Computed values

| formula | space group | theory | K0 [GPa] |
|---|---|---|---|
| tetragonal AlNiSi | P4_2/mmc | r²SCAN | 151 |
| CaGe2O5 | P-1 | r2SCAN+rVV10 | 143 |